amorphous Ga-Zn-O with Ga:Zn = 5:1, O atom (bonded to 3 Ga; 3.01 Å from the defect) at an O vacancy (charge 0; the missing O was bonded to 3 Ga; nearest metals Ga at 1.5 Å, Ga at 1.7 Å, Ga at 2.4 Å, Ga at 3.1 Å and Ga at 3.4 Å) by r²SCAN (remark: such values missed their lab check; a learned potential made the glass) -> quadrupole coupling C_Q of ¹⁷O 5.39 MHz, field-gradient asymmetry η 0.51
monoclinic ZrO2 (P21/c), nickel incorporated on the zirconium sublattice (NiZr), total spin moment of 2 μB in the +2 charge state and 1 μB in the +1 charge state, with a metastable structure in the +2 charge state by HSE06 (remark: the same atoms are lower as another defect; such values missed their lab check) -> effective phonon energy (charge +2, along the +2/+1 configuration coordinate) 32 meV, relaxation energy (charge +1, from the geometry of charge +2) 1.25 eV, Huang Rhys factor (charge +1, from the geometry of charge +2) 30, effective phonon energy (charge +1, along the +2/+1 configuration coordinate) 37 meV, emission width at 0 K (electron capture at charge +2) 0.57 eV